DFT results

DFT-r2SCAN gives Mg2ZrAu (space group P4/mmm) a volumetric mass density of 6.97 g/cm3, an energy relative to competing phases of 146 meV per atom, a cohesive energy of 3.40 eV per atom and a N(EF) of 0.51 per eV per atom.